DFT results

Calculations on Mo2RuTe4 (P-1) with PET-OMAD-S (machine-learned potential) yield a shear modulus (Hill average) of 22.74 GPa, a Young's modulus (Hill average) of 57.73 GPa, a Poisson's ratio (Hill average) of 0.269, a longitudinal speed of sound in a polycrystal of 3.038 km/s, a transverse speed of sound in a polycrystal of 1.707 km/s and an elastic Debye temperature of 194.9 K.

With GGA-PBEsol, we obtain for AuCu₄Pd₂ (Cmcm, No. 63) (remark: doubtful: it relaxed to a cell whose proportions differ from the given one's by over 8%) an energy of formation of -0.09 eV per atom.